Crystal  Space group  Method  Volume [Å³ per atom]
tetragonal KAlS2  I4/mcm, tetragonal  r2SCAN  23.1